Simulation summary

With HSE06, we obtain for the (100) KGdPdO3 surface (space group C2/m, monoclinic) (6.3 Å film) a maximum spin magnetic moment on a single atom of 6.931 μ_B.